First-principles data

Task: estimate the r2SCAN meta-GGA result for a Zn atom (bonded to 4 O; 2.67 Å from the defect) at an O vacancy (charge +2; the missing O was bonded to 1 Ga and 3 Zn; nearest metals Zn at 2.1 Å, Zn at 2.6 Å, Zn at 2.7 Å, Ga at 2.9 Å and In at 3.5 Å) in amorphous InGaZnO4 (remark: such values missed their lab check; a learned potential made the glass).
Answer: ⁶⁷Zn quadrupole coupling C_Q (eQV_zz/h) -20.8 MHz and quadrupolar asymmetry 0.70